YNaOS (P3m1), (11-20) surface, 6.4 Å film
functional: PBEsol
electron affinity: 2.11 eV

Al<sub>2</sub>As<sub>5</sub>GaIn<sub>2</sub>(11-20) slab (R3m), 4.1 Å thick
functional: r2SCAN
electron affinity: 3.57 eV

ordered Hf<sub>0.5</sub>Zr<sub>0.5</sub>Se<sub>2</sub>, Zr<sub>Hf</sub><sup>0</sup> center in a sheet, supercell of 36 atoms
functional: PBEsol
electron affinity: 5.18 eV

Ga3Al2AsSb4 (Imm2), (100) surface, 4.3 Å film
functional: PBEsol
electron affinity: 4.16 eV

CdZnS2 (R3m), (11-20) surface, 6.0 Å film
functional: WC
electron affinity: 3.59 eV

Mg<sub>2</sub>N<sub>4</sub>SiSn(100) slab (I-4), 11.8 Å thick
functional: HSE06
electron affinity: 5.13 eV

ferroelectric LiTaO3 (R3c), (11-20) surface, 10.4 Å film
functional: HSE06@PBE
electron affinity: 2.57 eV

GeSb<sub>2</sub>Se<sub>2</sub>Te<sub>2</sub> (R3m), sheet, N = 2 layers
functional: rev-vdW-DF2
remark: doubtful
electron affinity: 5.73 eV

GaInS<sub>3</sub>(10-10) slab (R32), 3.7 Å thick
functional: PBE+D4
electron affinity: 4.40 eV

ordered Sc<sub>0.75</sub>Al<sub>0.25</sub>N(11-20) slab (R-3m), 6.3 Å thick
functional: PW91
electron affinity: 2.40 eV

Mo3WSe6Te2, sheet
functional: r2SCAN
remark: doubtful
electron affinity: 3.71 eV

InCu3O2 (R-3m), (0001) surface, 13.1 Å film
functional: PBEsol
electron affinity: 4.07 eV

β-N<sub>4</sub>Si<sub>3</sub>(0001) slab, 5.9 Å thick
functional: LDA
electron affinity: 4.19 eV
expt.: N4Si3 (amorphous): electron affinity = 2 eV

Al<sub>3</sub>AsSb<sub>2</sub>(010) slab (Imm2), 6.3 Å thick
functional: LDA
electron affinity: 5.23 eV

scheelite-type GeO<sub>4</sub>Zr(001) slab, 10.5 Å thick
functional: PBEsol
electron affinity: 3.77 eV

ordered Hg<sub>0.5</sub>Zn<sub>0.5</sub>Se(11-20) slab (P3m1), 8.3 Å thick
functional: LAK
electron affinity: 4.22 eV